Calculated properties

crystal  functional  remark  segregation energy from the same defect in bulk RhAl (negative if bound) [eV]
diffusion of the interstitial O along the Σ3 (112)[1-10] symmetric tilt grain boundary in CsCl-type RhAl  r2SCAN meta-GGA  not checked against measurements  -1.74